## [NbO(C$_{2}$O$_{4}$)(OH)(H$_{2}$O)$_{2}$] in water, distorted octahedral, singlet, ligand bound by 2 carboxyl O; ligand, in any protonation state: oxalate
ωB97M-V/SMD//B3LYP-D4 with no outer waters results
intrinsic atomic orbital (IAO) charge of the Nb atom: 1.85 e
intrinsic atomic orbital charge on the oxalate ligand: -1.27 e
IAO charge per coordinated H2O (avg.): 0.20 e
sum of IAO atomic charges over the OH ligand: -0.36 e
intrinsic atomic orbital (IAO) partial charge of the oxo ligand: -0.62 e
partial charge on the most positive H atom from intrinsic atomic orbital analysis: 0.460 e

## aqueous [NbO(NH3)(OH)3(H2O)], distorted octahedral, singlet
ωB97M-V/SMD//B3LYP-D4 with no outer waters results
intrinsic atomic orbital (IAO) charge of the Nb atom: 1.81 e
intrinsic atomic orbital charge on the ammonia ligand: 0.22 e
mean partial charge per coordinated hydroxide in the intrinsic atomic orbital basis: -0.48 e
OH2 ligand group charge from intrinsic atomic orbital analysis: 0.11 e
intrinsic atomic orbital (IAO) partial charge of the oxo ligand: -0.70 e
partial charge on the most positive H atom from intrinsic atomic orbital analysis: 0.429 e

## [NbO(C$_{2}$H$_{4}$NO$_{2}$)(OH)$_{3}$]⁻ anion in water, distorted octahedral, singlet, ligand bound by 1 amine N and 1 carboxyl O; ligand, in any protonation state: glycinate
ωB97M-V/SMD//B3LYP-D4 with no outer waters results
intrinsic atomic orbital (IAO) charge of the Nb atom: 1.79 e
intrinsic atomic orbital charge on the glycinate ligand: -0.56 e
mean partial charge per coordinated hydroxide in the intrinsic atomic orbital basis: -0.50 e
intrinsic atomic orbital (IAO) partial charge of the oxo ligand: -0.74 e
partial charge on the most positive H atom from intrinsic atomic orbital analysis: 0.400 e